Calculated properties

Calculations on Y₂CoHfO₆ (space group P2₁/c, #14) with r2SCAN+U+rVV10 yield a volume of 12 Å³ per atom. With DFT-r2SCAN, we obtain for v_N (q = 0) in Sc₄O₃N₂ (space group Cmcm, #63) (N-rich limit) a formation energy of 3.5 eV. Calculations on a (011) slab of CoNi₃Si₄ (space group Pm, #6) with DFT-r2SCAN (remark: on the first side of (011), O next to Si, H to Co and Ni) yield an energy of H2O's fragments side by side in r2SCAN of -1.63 eV. With r2SCAN+rVV10, we obtain for TaNbSi₄ (space group F222, #22) a formation energy of -0.5 eV per atom. With DFT-HSE06, we obtain for KLa2PTe2 (space group P-3m1) a computed least direct gap of 1.70 eV and a computed band gap with spin-orbit coupling of 0.92 eV. Calculations on Na₅WSbSe₂S₆ (space group Pm, #6) with DFT-r2SCAN yield a net magnetic moment of 0.0 μB per atom. Calculations on a (112) slab of LaRhSi₃ (space group I4mm, #107) with DFT-r2SCAN yield a surface energy of 1.3 J/m². With DFT-r2SCAN, we obtain for Er₃Zn₆Si₂ (space group R3̄m, #166) a shear modulus of 53 GPa and a Young's modulus of 132 GPa. Calculations on Zr₅Sb₂ (space group Ibam, #72) with DFT-r2SCAN yield a formation energy of -0.6 eV per atom. With DFT-r2SCAN, we obtain for KZr₄N₅ (space group R3̄m, #166) a density of 5.90 g/cm³, an energy above competing phases of 9 meV/atom, a cohesive energy of 6.45 eV/atom and a states at Fermi level of 0.15 per eV per atom. Calculations on NbVO2F6 (space group Amm2) with DFT-HSE06 yield a computed band gap of 3.9 eV. Calculations on KLiSbH (space group P4/nmm) with r2SCAN+rVV10 yield a computed band gap of 1.1 eV. Calculations on Rb2CuMgAlTe4 (space group C222) with r2SCAN+rVV10 yield a formation energy of -0.9 eV per atom. With r2SCAN+rVV10, we obtain for PtZn2Ga (space group P4/mmm) a shear modulus of 42 GPa and a Young's modulus of 114 GPa. With DFT-r2SCAN, we obtain for ThPtSi (space group I4₁md, #109) a net magnetic moment of 0.0 μB per atom. Calculations on a (100) slab of Bi₄AuMo₂ReO₁₆ (space group P1, #1) (on: cation) with DFT-r2SCAN yield an adsorption energy of H2O on a metal or metalloid ion of -1.77 eV, an adsorption energy of NH3 on a metal or metalloid ion of -2.37 eV and an adsorption energy of H2O on a metal or metalloid ion less that of NH3 of 0.60 eV.